First-principles data

HfMoRh2Ge2 (No. 11) by r2SCAN meta-GGA -> √⟨v_F²⟩ 2.45 10⁵ m/s
K3Pd6B2 (No. 166) by r2SCAN meta-GGA -> √⟨v_F²⟩ 5.67 10⁵ m/s, middle plasma frequency divided by the lowest 1.5
Ni3B (Pnma) by r2SCAN meta-GGA -> √⟨v_F²⟩ 2.62 10⁵ m/s
TaNbB4 (No. 47) by r2SCAN meta-GGA -> √⟨v_F²⟩ 8.79 10⁵ m/s
Nb4N5 (No. 87) by r2SCAN meta-GGA -> √⟨v_F²⟩ 7.50 10⁵ m/s
CsRh2BiAs (No. 129) by r2SCAN meta-GGA -> √⟨v_F²⟩ 5.07 10⁵ m/s, middle plasma frequency divided by the lowest 4.2
LiTi3O4 (No. 221) by r2SCAN meta-GGA -> √⟨v_F²⟩ 4.47 10⁵ m/s
Sc2TaN3 (No. 194) by r2SCAN meta-GGA -> √⟨v_F²⟩ 3.76 10⁵ m/s
CsRh2PbBi (P4/nmm) by r2SCAN meta-GGA -> √⟨v_F²⟩ 5.11 10⁵ m/s, middle plasma frequency divided by the lowest 5.2
Ir2FeAl (No. 123) by r2SCAN meta-GGA -> √⟨v_F²⟩ 2.44 10⁵ m/s
NiBi3 (Pnma) by r2SCAN meta-GGA -> √⟨v_F²⟩ 4.12 10⁵ m/s, middle plasma frequency divided by the lowest 1.1
Th4Si3Te2 (No. 166) by r2SCAN meta-GGA -> √⟨v_F²⟩ 4.82 10⁵ m/s, middle plasma frequency divided by the lowest 2.7